DFT results

Crystal & Case & Theory & Remark & Result \\
\hline
(V_N + H) near the interface of polar-oriented GaN with overlying SiO2 & 5.9 Å into the GaN from its (000-1) nitrogen-face interface with SiO2 (interface 2) & HISS & one site in one model; a metastable level in HSE06; the same calculation in HSE06 missed its lab check & defect transition level (+1/0) above E_V of GaN 2.38 eV \\
N dangling bond bonded to three Ga, close to the interface of Si3N4 on polar GaN faces & 1.1 Å into the GaN from its (000-1) nitrogen-face interface with Si3N4 (interface 2) & HSE06 & one site in one model; this method failed its lab check on Si and SiC & defect transition level (0/-1) above E_V of GaN 1.41 eV \\
fluorine on the nitrogen site near the Al2O3/GaN(0001) interface & 4.7 Å into the GaN from its (0001) gallium-face interface with Al2O3 (interface 1) & HSE06 & one site in one model; a metastable level; this method missed its lab check & defect transition level (+2/+1) above E_V of GaN 2.77 eV; defect transition level (+1/0) above E_V of GaN 2.41 eV \\